The carbon-arsenic pair (C_Ge–As_Ge) in diamond-cubic germanium (net magnetization 1 μB (q = 0), 0 μB (q = -1)) was studied in r2SCAN + one-dimensional multiphonon theory with HSE06 coupling (remark: the pair isn't bound at some charges; such values missed their lab check badly, and real capture can be far faster), where its direct multiphonon-emission cross section for conduction-band electron capture at 300 K, q = 0 equals 7.4e-15 cm².